Computed values

Compound, System, Theory, Remark, Result
capture of a free electron by vapor-phase SbO2(OH) with dissociation to SbO2⁻ + OH, -, B2GP-PLYP-D3(BJ)//ωB97X-D3(BJ), not checked against measurements, thermochemical threshold energy at 0 K -0.73 eV
wurtzite GaN with 4.17% B on the cation sublattice, "0 GPa, Ga46B2N48 quasirandom supercell, single configuration, one polar domain", LDA, not checked against measurements, elastic constant C11 376 GPa; elastic constant C12 140 GPa; elastic constant C13 102 GPa; elastic constant C33 420 GPa; elastic constant C44 100 GPa